Computed values

formula; case; method; remark; result
amorphous oxide with a metal composition of In:Ga:Zn = 1:1:2; O atom (neighbours Zn at 1.96 Å (which has 4 O), Zn at 2.04 Å (4 O), In at 2.15 Å (6 O), In at 2.15 Å (5 O)), sample 6, generated by quenching, no defect introduced, smeared by 1 eV, energy axis anchored to the peak position measured for ZnO; r2SCAN with half a core hole; "not checked against measurements; a learned potential made the glass"; "oxygen K-edge photoabsorption cross section at peak 1 of 5 0.81 Mb; O K-edge XAS intensity at the top of peak 2 of 5 (as a cross section) 1.16 Mb; absolute height of the 3rd of 5 oxygen K-edge absorption peaks 0.74 Mb; O K-edge XAS peak cross-section (peak 4 of 5) 0.51 Mb; O K-edge XAS peak cross-section (peak 5 of 5) 0.48 Mb"
In2O3 (amorphous); O atom (neighbours In at 2.09 Å (which has 5 O), In at 2.15 Å (5 O), In at 2.19 Å (5 O), In at 2.31 Å (6 O)), sample 7, generated by quenching, no defect introduced, smeared by 1 eV, energy axis anchored to the peak position measured for ZnO; r2SCAN with half a core hole; "not checked against measurements; a learned potential made the glass"; "oxygen K-edge photoabsorption cross section at peak 1 of 2 1.19 Mb; O K-edge XAS intensity at the top of peak 2 of 2 (as a cross section) 1.00 Mb"
amorphous InGaO_x (In/Ga = 3/1); "O atom (neighbours In at 2.12 Å (which has 5 O), In at 2.21 Å (5 O), In at 2.21 Å (6 O), In at 2.23 Å (6 O); 2.67 Å from the defect) at an O vacancy (charge 0; the missing O was bonded to 4 In; nearest metals In at 1.8 Å, In at 2.0 Å, In at 2.4 Å, In at 2.6 Å and In at 3.3 Å), 1 eV line broadening, absolute energy scale set by the measured peak of ZnO"; r2SCAN with a full core hole; "not checked against measurements; a learned potential made the glass; it may ionize in a larger cell"; "oxygen K-edge photoabsorption cross section at peak 1 of 2 1.10 Mb; O K-edge XAS intensity at the top of peak 2 of 2 (as a cross section) 0.88 Mb"
amorphous GaZnO_x (Ga/Zn = 1/2); "O atom (of a hydroxyl; neighbours Zn at 1.91 Å (which has 4 O), Zn at 1.96 Å (4 O); H at 0.984 Å; 0.98 Å from the defect) at interstitial H (charge +1; as a hydroxyl; nearest metals Zn at 2.3 Å, Zn at 2.4 Å, Ga at 2.5 Å, Zn at 2.8 Å and Zn at 3.0 Å), 1 eV line broadening, absolute energy scale set by the measured peak of ZnO"; LAK with a full core hole on r2SCAN geometries; "not checked against measurements; a learned potential made the glass"; "oxygen K-edge photoabsorption cross section at peak 1 of 3 0.95 Mb; O K-edge XAS intensity at the top of peak 2 of 3 (as a cross section) 1.31 Mb; absolute height of the 3rd of 3 oxygen K-edge absorption peaks 0.45 Mb"
InGaZnO4 (amorphous); "O atom (of a hydroxyl; neighbours In at 2.10 Å (which has 6 O), In at 2.14 Å (5 O); H at 0.995 Å; 1.0 Å from the defect) at interstitial H (charge +1; as a hydroxyl; nearest metals Zn at 2.6 Å, In at 2.6 Å, Ga at 2.6 Å, In at 2.7 Å and Zn at 2.8 Å), 1 eV line broadening, absolute energy scale set by the measured peak of ZnO"; r2SCAN with a full core hole; "not checked against measurements; a learned potential made the glass; includes a lasting rearrangement of the glass"; "oxygen K-edge photoabsorption cross section at peak 1 of 2 1.45 Mb; O K-edge XAS intensity at the top of peak 2 of 2 (as a cross section) 0.42 Mb"
amorphous GaZnO_x (Ga/Zn = 2/1); O atom (neighbours Ga at 1.83 Å (which has 4 O), Ga at 1.84 Å (5 O), Zn at 2.02 Å (4 O)), sample 4, generated by quenching, no defect introduced, smeared by 1 eV, energy axis anchored to the peak position measured for ZnO; LAK with a full core hole on r2SCAN geometries; "not checked against measurements; a learned potential made the glass"; O K-edge peak absorption cross section (single peak) 1.18 Mb
amorphous oxide with a metal composition of In:Ga:Zn = 5:1:6; mean spectrum of 8 random O atoms, sample 5, generated by quenching, no defect introduced, smeared by 1 eV, energy axis anchored to the peak position measured for ZnO; r2SCAN with half a core hole; "not checked against measurements; a learned potential made the glass"; "oxygen K-edge photoabsorption cross section at peak 1 of 2 0.86 Mb; O K-edge XAS intensity at the top of peak 2 of 2 (as a cross section) 0.94 Mb"
amorphous oxide with a metal composition of In:Ga:Zn = 2:1:3; O atom (neighbours Zn at 1.95 Å (which has 4 O), Zn at 2.02 Å (5 O), Zn at 2.11 Å (5 O), In at 2.19 Å (5 O)), sample 2, generated by quenching, no defect introduced, smeared by 1 eV, energy axis anchored to the peak position measured for ZnO; r2SCAN with a full core hole; "not checked against measurements; a learned potential made the glass"; "oxygen K-edge photoabsorption cross section at peak 1 of 2 1.28 Mb; O K-edge XAS intensity at the top of peak 2 of 2 (as a cross section) 0.46 Mb"
amorphous InGaO_x (In/Ga = 1/1); O atom (neighbours Ga at 1.81 Å (which has 4 O), In at 2.07 Å (6 O), In at 2.17 Å (5 O)), sample 5, generated by quenching, no defect introduced, smeared by 1 eV, energy axis anchored to the peak position measured for ZnO; r2SCAN with a full core hole; "not checked against measurements; a learned potential made the glass"; "oxygen K-edge photoabsorption cross section at peak 1 of 4 0.84 Mb; O K-edge XAS intensity at the top of peak 2 of 4 (as a cross section) 0.89 Mb; absolute height of the 3rd of 4 oxygen K-edge absorption peaks 0.65 Mb; O K-edge XAS peak cross-section (peak 4 of 4) 0.58 Mb"
amorphous InZnO_x (In/Zn = 1/5); O atom (neighbours Zn at 1.94 Å (which has 4 O), Zn at 1.95 Å (4 O), Zn at 2.09 Å (5 O), In at 2.15 Å (5 O)), sample 4, generated by quenching, no defect introduced, smeared by 1 eV, energy axis anchored to the peak position measured for ZnO; r2SCAN with half a core hole; "not checked against measurements; a learned potential made the glass"; "oxygen K-edge photoabsorption cross section at peak 1 of 3 0.83 Mb; O K-edge XAS intensity at the top of peak 2 of 3 (as a cross section) 1.09 Mb; absolute height of the 3rd of 3 oxygen K-edge absorption peaks 0.59 Mb"
amorphous In-Ga oxide (In:Ga = 2:1); "O atom (neighbours Ga at 1.89 Å (which has 6 O), In at 2.23 Å (6 O), In at 2.26 Å (6 O), In at 2.28 Å (4 O); 3.51 Å from the defect) at an O vacancy (charge 0; the missing O was bonded to 2 In and 2 Ga; nearest metals In at 1.7 Å, Ga at 1.7 Å, In at 2.1 Å, Ga at 2.9 Å and Ga at 3.6 Å), 1 eV broadening, energy scale calibrated to ZnO's measured peak"; r2SCAN with a full core hole; "not checked against measurements; a learned potential made the glass; includes a lasting rearrangement of the glass"; "oxygen K-edge photoabsorption cross section at peak 1 of 3 1.32 Mb; O K-edge XAS intensity at the top of peak 2 of 3 (as a cross section) 0.71 Mb; absolute height of the 3rd of 3 oxygen K-edge absorption peaks 0.82 Mb"
amorphous oxide with a metal composition of In:Ga:Zn = 2:3:1; "O atom (of a hydroxyl; neighbours Ga at 2.00 Å (which has 4 O), In at 2.28 Å (5 O), Zn at 2.37 Å (5 O); H at 0.974 Å; 0.97 Å from the defect) at interstitial H (charge +1; as a hydroxyl; nearest metals Ga at 2.4 Å, Zn at 2.8 Å, In at 2.8 Å, In at 3.4 Å and In at 3.5 Å), 1 eV line broadening, absolute energy scale set by the measured peak of ZnO"; LAK with a full core hole on r2SCAN geometries; "not checked against measurements; a learned potential made the glass"; O K-edge peak absorption cross section (single peak) 1.55 Mb
amorphous GaZnO_x (Ga/Zn = 1/5); "O atom (neighbours Zn at 1.87 Å (which has 4 O), Ga at 1.87 Å (3 O), Zn at 1.91 Å (4 O); 2.42 Å from the defect) at an O vacancy (charge 0; the missing O was bonded to 1 Ga and 3 Zn; nearest metals Ga at 1.5 Å, Zn at 1.6 Å, Zn at 2.7 Å, Zn at 2.8 Å and Zn at 3.1 Å), 1 eV line broadening, absolute energy scale set by the measured peak of ZnO"; LAK with a full core hole on r2SCAN geometries; "not checked against measurements; a learned potential made the glass"; "oxygen K-edge photoabsorption cross section at peak 1 of 2 0.94 Mb; O K-edge XAS intensity at the top of peak 2 of 2 (as a cross section) 0.55 Mb"
amorphous InGaO_x (In/Ga = 1/5); "O atom (neighbours Ga at 1.90 Å (which has 4 O), Ga at 1.93 Å (4 O), Ga at 1.98 Å (4 O); 3.88 Å from the defect) at an O vacancy (charge +2; the missing O was bonded to 3 Ga; nearest metals Ga at 2.0 Å, Ga at 2.1 Å, Ga at 2.5 Å, In at 3.0 Å and Ga at 3.3 Å), 1 eV line broadening, absolute energy scale set by the measured peak of ZnO"; LAK with a full core hole on r2SCAN geometries; "not checked against measurements; a learned potential made the glass"; "oxygen K-edge photoabsorption cross section at peak 1 of 2 1.48 Mb; O K-edge XAS intensity at the top of peak 2 of 2 (as a cross section) 0.93 Mb"